DFT results

compound, case, theory, remark, result
"α-Al₂O₃(0001) (hydroxylated, bridging OH: 15.3 nm⁻²)", "band of the bend of OH bonded to two Al (the highest in wavenumber of 3 such; 3 modes per cell) at the reacting site before the step O-H* + Si(nPr)Cl3 → O-Si(nPr)Cl2* + HCl, lateral cell size 1.4 nm²", PBEsol, such values missed their lab check in r2SCAN+rVV10, harmonic wavenumber (intensity-weighted mean) 899 cm-1
step Rh(CH₂CHCH₂)₃* + H* → Rh(CH₂CHCH₂)₂* + CH₃CHCH₂* on Rh(211) with a preadsorbed H coverage of 11.2 nm⁻², simulation cell of 1.78 nm² in the surface plane, harmonic transition-state theory on optB88-vdW//rev-vdW-DF2, "the same calculation in rev-vdW-DF2 missed its lab check on clean surfaces' barriers; a lower path, on which other bonds change too, may exist; the barrier may be too low, as DFT didn't follow the whole path; may be too fast, as any rise to the separated fragments isn't counted", "log10 of the forward rate constant in s⁻¹ (200 °C, per site at unit coverages) 9.7; log10 of the forward rate constant in s⁻¹ (300 °C, per site at unit coverages) 10.5; log10 of the forward rate constant in s⁻¹ (400 °C, per site at unit coverages) 11.1"
amorphous indium gallium zinc oxide with an atomic ratio of In:Ga:Zn = 3:2:1, "O atom (neighbours Zn at 1.96 Å (which has 4 O), In at 1.99 Å (4 O), In at 2.07 Å (5 O)), undefected host, quenched structure no. 2, broadening width 1 eV, energies corrected to reproduce the experimental peak in ZnO", r2SCAN with a full core hole, such values missed their lab check; a learned potential made the glass, onset of the O K-edge absorption (where the cross-section reaches 0.25 Mb) 531.01 eV; centroid of the O K-edge absorption (over 528 to 548 eV) 538.29 eV; peak energy of the O K-edge absorption (1st of 3 peaks) 532.6 eV; peak energy of the O K-edge absorption (2nd of 3 peaks) 535.1 eV; peak energy of the O K-edge absorption (3rd of 3 peaks) 542.6 eV
monoclinic gallium oxide, "Ag-for-Ga substitution (Ag(Ga)), charge 0, spin 1, on the Ga site with 6 O at a mean 2.00 Å, about Cs symmetry, nucleus: Ga with 6 O at 1.93 to 2.06 Å, 3.08 Å from the atom with the most spin, mean of 2 alike", r2SCAN on HSE06 geometries, the isotropic part lacks core polarization; in a test radical the isotropic part was over 25% off the all-electron value, isotropic ⁶⁹Ga hyperfine coupling a -20.9 MHz; axial ⁶⁹Ga hyperfine coupling b (A∥ = a + 2b) 0.31 MHz
aqueous cleavage of the Ge-O bond of Ge(GeH3)2(OH)-OGeH3 (a cluster model of germanium's native oxide) by water, "pure water, 3 explicit water molecules added, direct reaction, no adduct formed", PBE0-D3(BJ)/SMD//B3LYP-D4, this method missed its lab check, "Gibbs energy of the reactant complex relative to the separated reactants (25 °C) 6.2 kJ/mol; Gibbs energy of the transition state relative to the separated reactants (Ge-O forms, Ge-O breaks and 2 H transfers, 25 °C) 90.3 kJ/mol; Gibbs energy of the product complex relative to the separated reactants (25 °C) 13.0 kJ/mol"
"TS(Mo(C₆H₆)(CO)₂ + HCl → MoH(C₆H₆)Cl(CO)₂, gas-phase oxidative addition)", on the singlet potential energy surface, ωB97X-D3(BJ), -, Cl-H distance (breaking bond) 1.49 Å; Cl-H Mayer bond order (breaking bond) 0.55; Mo-Cl distance (forming bond) 2.57 Å; Mo-Cl Mayer bond order (forming bond) 0.49; Mo-H distance (forming bond) 1.86 Å; Mo-H Mayer bond order (forming bond) 0.32
an extra Cl atom in amorphous W36Si14N50, "mean over cells, no tunneling", PBEsol + harmonic transition-state theory on rescaled r2SCAN geometries and vibrations, "not checked against measurements; a cell of the glass isn't fully settled; the settled glass's own saddles weren't calculated, which makes the barrier unsure; mostly host atoms move at a saddle, so the prefactor is poor; leaves out a cell with no converged saddle; for H in metallic glasses such barriers are mostly above the measured ones; a learned potential made the glass; may be off by several orders of magnitude", log10 of the diffusivity in m²/s (25 °C) -77.8; log10 of the diffusivity in m²/s (100 °C) -63.6; log10 of the diffusivity in m²/s (400 °C) -38.4
amorphous In-Ga-Zn oxide (In:Ga:Zn = 2:1:2), "O atom (bonded to 1 In, 1 Ga and 2 Zn; to 1 Ga and 2 Zn without the defect; 2.96 Å from the defect) at an O vacancy with one H 2.2 Å away (charge -1; as H on metal; the missing O was bonded to 1 In and 3 Zn; the metals nearest to the vacant site are Zn at 1.5 Å, In at 1.9 Å, Zn at 2.4 Å, Zn at 2.5 Å and Zn at 3.7 Å)", HSE06 on r2SCAN geometries, "such values missed their lab check; a learned potential made the glass; metals trap two of the electrons, and in HSE06 such forms are almost never as stable as charge +1", quadrupole coupling C_Q of ¹⁷O -2.18 MHz
unpassivated In₀.₅Ga₀.₅As(110) surface, "etch step (*As)(*Cl)GaCl2 → the surface without it + GaCl3(g) (GaCl3 leaving; once the site has reacted with 3 Cl2), lateral cell area of 1.46 nm²", ωB97M-V//r2SCAN+rVV10, not checked against measurements; the alloy is an ordered stand-in, reaction energy (to the separated products) 1.17 eV
"aqueous conversion of [Y(C2H4NO2)2(H2O)4]⁺ (dodecahedral, singlet, ligand bound by 2 amine N and 2 carboxyl O) to [Y(C2H4NO2)(C2H5NO2)(OH)(H2O)4]⁺ (square antiprismatic, singlet, ligand bound by 1 amine N and 2 carboxyl O, protonated at amine N)", "balanced by liquid water; ligand, in any protonation state: glycinate", PBE0-D3(BJ)/SMD//B3LYP-D4 with no outer waters, not checked against measurements, standard Gibbs energy change at 25 °C 16.2 kJ/mol
bare TiN(100), "ordered monolayer of the amine C4H11N (R-NH2 → RNH2*, R = butyl), 3.2 molecules per nm², 2 per cell", rev-vdW-DF2, this kind of calculation missed its lab check; such tilts were far too large, mean tilt of the tails from the surface normal 65.5 degrees
wet-etch reaction in which aqueous F⁻ breaks the Si-Si bond of silicon modeled as a SiF₃-SiH₂F cluster, "1 M etchant, 3 more waters treated explicitly, associative channel", PBE0-D3(BJ)/SMD//B3LYP-D4, this method missed its lab check, "Gibbs energy of the first intermediate relative to the separated reactants (adduct, 25 °C) -29.2 kJ/mol; Gibbs energy of the second transition state relative to the separated reactants (Si-O forms, 25 °C) -13.8 kJ/mol; Gibbs energy of the second intermediate relative to the separated reactants (adduct, 25 °C) -19.5 kJ/mol; Gibbs energy of the third intermediate relative to the separated reactants (with the bond broken and a new group on the center, 25 °C) 16.0 kJ/mol; Gibbs energy of the fourth transition state relative to the separated reactants (2 H transfers, 25 °C) 24.1 kJ/mol; Gibbs energy of the product complex relative to the separated reactants (25 °C) -132.4 kJ/mol"
InGaZnO4 (R3m) with Sc on 11.1% of the Zn sites (1.4×10²¹ cm⁻³), "crystal with Ga and Zn in separate layers, periodic array of neutral dopants, at the undoped r2SCAN lattice, no spin-orbit coupling", HSE06 on r2SCAN geometries, not checked against measurements, number of free electrons per dopant 1; calculated band gap of the undoped host 2.995 eV
reaction Mo(HN(CH3)2)(N(CH3)2)3(NH2)* → Mo(N(CH3)2)3(NH2)* + HN(CH3)2* on Mo/N-terminated β-Mo2N(001), -, optB88-vdW//rev-vdW-DF2, this method puts whole depositions too far uphill, reaction energy (each species adsorbed separately) -1.15 eV
"AlEt3 adsorbed on Si(100)-(2×1), with one NH2 and one H on each dimer, and every NH2 on the same side of the row", "coverage 0.85 per nm², intact", r2SCAN+rVV10, -, shortest bond from adsorbate Al to surface N 2.05 Å; largest change in Al-C bond length on adsorption 0.032 Å
"(101) facet of anatase TiO₂, fluorinated with 10.3 F per nm²", "reaction TiH2* + 2 F* → Ti vacancy + TiH2F2(g) at a top Ti atom (originally bonded to 4 O and 2 F), lateral cell area of 1.16 nm²", ωB97M-V//r2SCAN+rVV10, not checked against measurements; a state may be metastable, desorption energy of the etch product 4.17 eV